Calculated properties

| Crystal | Space group | Case | Functional | Remark | Result |
|---|---|---|---|---|---|
| cubic diamond (carbon) | - | oxygen-vacancy complex, charge +1, spin 1/2, about Cs symmetry, nucleus: C with 3 C at 1.49 to 1.51 Å, 2.66 Å from the atom with the most spin | PBEsol on HSE06 geometries | may be spin-contaminated | isotropic HFCC for ¹³C -38.4 MHz; dipolar ¹³C hyperfine coupling constant T (A∥ = a_iso + 2T) -15.0 MHz; site spin magnetisation (Voronoi-cell integration) -0.141 electrons |
| cyclo[C(CH2CH3)CH2CH2CH2CH] adsorbed on Al-terminated Ni2Al3(10-11) | - | - | rev-vdW-DF2 | this method missed its lab check | binding energy to the surface (negative if bound) -1.57 eV; energy of formation from CH4(g) and H2(g) 4.31 eV |
| amorphous In-Ga-Zn oxide (In:Ga:Zn = 3:2:1) | - | In atom (bonded to 6 O at 2.14 to 2.27 Å), defect-free, quenched sample 7 | LAK on r²SCAN geometries | such values missed their lab check, which had only other elements; a learned potential made the glass | ¹¹⁵In nuclear quadrupole coupling constant (C_Q) -59 MHz |
| 4H-SiC | P63mc | Be on Si's site next to Sc on Si's site, 4H polytype, charge 0, spin 1/2, on the quasi-cubic site of Si and the quasi-cubic site of Si, about C1 symmetry, nucleus: C with 4 Si at 1.87 to 1.89 Å, 3.62 Å from the atom with the most spin | r²SCAN on HSE06 geometries | - | site spin magnetisation (Voronoi-cell integration) 0.027 electrons |
| amorphous oxide of In and Ga in the atomic ratio 3:1 | - | O atom (bonded to 2 In and 1 Ga; 3.26 Å from the defect) at an O vacancy holding one H (charge +1; as H on metal; the missing O was bonded to 2 In and 2 Ga; nearest metals Ga at 1.9 Å, In at 2.3 Å, Ga at 2.4 Å, In at 2.5 Å and Ga at 3.4 Å) | HSE06 on r²SCAN geometries | such values missed their lab check; a learned potential made the glass; the structure isn't a minimum in HSE06; includes a lasting rearrangement of the glass | ¹⁷O quadrupolar coupling constant C_Q 6.67 MHz |
| the reaction AlI3* → AlI2* + I* on Al/Ir-terminated IrAl(110) precovered with 9.8 F per nm² | - | 1.02 nm² cell | harmonic transition-state theory on optB88-vdW//rev-vdW-DF2 | the same calculation in rev-vdW-DF2 missed its lab check on clean surfaces' barriers; the layer has a lower arrangement that the search missed; the barrier may be too high, as the path starts above the reactants' lowest state; the saddle has no imaginary mode on a rigid slab; the surface itself rearranges; the layer rearranges into a higher form than its reference, and a lower one may exist; the search may have missed a lower arrangement of the layer; may include a further rebuilding of the surface; may be too fast, as any rise to the separated fragments isn't counted | log₁₀ of the reaction probability per gas-surface collision at 300 °C, without blocking by the layer 0.0 |
| Zn2SnO4 (P4122) doped with 3.1×10^21 cm^-3 Sb on Zn sites (12.5% substitution) | - | periodic array of neutral dopants, site beside 4 O, at the undoped r2SCAN lattice, site symmetry 2, no spin-orbit coupling | TASK on r²SCAN geometries | not checked against measurements | ΔEV on doping (host-core aligned) -0.077 eV; Bloch spectral weight of the VB edge 87 %; VBM weight on Sb 0.5 %; change in CBM energy due to doping, with the host atom cores as reference 0.505 eV; Bloch spectral weight of the CB edge 58 %; Sb character at the bottom of the conduction band 10 % |
| wurtzite BeO | P63mc | Cu migration by the interstitial mechanism, path: the lowest for long-range travel within one plane, charge 0 | r²SCAN | a rival form or path lies close; the supercell may bias an open shell's anisotropy; not checked against measurements | Em(ΔV/V0 = -1.5%, hydrostatic strain) 0.733 eV; Em(ΔV/V0 = +1.5%, hydrostatic strain) 0.688 eV; hopping barrier for (001) biaxial strain of -2% 0.643 eV; hopping barrier for (001) biaxial strain of +2% 0.773 eV; activation energy for migration in the most favorable orientation, uniaxially stressed along [100] to -1% strain 0.702 eV; activation energy for migration in the most favorable orientation, uniaxially stressed along [100] to +1% strain 0.729 eV |
| non-crystalline GaF3 | - | reaction Ga* + F* + HCOOH(g) → Ga(HCOO)* + HF(g) at a top Ga atom (originally bonded to 5 F), 1.39 nm² cell | RPBE//r²SCAN+rVV10 | not checked against measurements; one site of one small amorphous model | reaction energy of the ligand's uptake 0.19 eV |
| amorphous Al2O3 on β-Ga2O3(-201) | - | O vacancy (charge 0; 0.8 Å into the β-Ga2O3 from the interface; nearest its centre are Ga at 1.5 Å, Ga at 1.9 Å and Ga at 2.3 Å) in a stack | PBEsol on HSE06 geometries | atoms' shifts narrowly missed their lab check; one small model of the interface; the glass has partly ordered | defect-induced initial-state O 1s core-level shift for one atom 3.2 Å from the defect center -0.24 eV; defect-induced initial-state Ga 2p core-level shift for one atom 3.4 Å from the defect center 0.10 eV; defect-induced initial-state Ga 2p core-level shift for one atom 3.5 Å from the defect center 0.02 eV |
| bare zinc-blende ZnS(110) | - | etch step NF3(g) → F (on 1 Zn) + NF2 (on 1 S) (NF3 breaking its N-F bond), 1.22 nm² cell | r²SCAN+rVV10 | not checked against measurements | reactant adsorption energy before reaction (negative means binding) -0.29 eV; reaction energy from the separated reactants to the product -0.32 eV |
| the reaction HI* → H* + I* on Mo(110) precovered with 12.5 CO per nm² | - | 1.12 nm² cell | RPBE//rev-vdW-DF2 | not checked against measurements | ΔEr (each adsorbed species calculated separately) 0.35 eV |